Task: estimate the HSE06 result for As1 Ga2 In2 P2 Sb1 (Pm, no. 6).
Answer: shortest distance from Ga to its first shell of neighbours 2.354 Å and longest distance from Ga to its first shell of neighbours 2.603 Å

Task: estimate the r2SCAN+SOC result for Au4 Br1 Cl1 K6 (I4/mmm, no. 139).
Answer: mean electron mass 0.31 m_e